Computed values

transition-state theory on rev-vdW-DF2//r2SCAN+rVV10 run on a-SiO2 slab with 4.1 surface OH per nm², tetrakis(tert-butoxo)hafnium adsorbed on a full inhibitor layer of bis(dimethylamino)dimethylsilane (bound by SiMe2(NMe2)2 + H* → SiC4H12N* + C2H7N; 2.1 per nm²), 1.45 nm² surface unit cell (remark: not checked against measurements; crowded by its periodic images; one patch of a glass that a learned potential made; the slab has a lower form; with estimated vibrations) finished: log10 of the first-order rate constant for molecular desorption in s⁻¹ at 150 °C = 11.9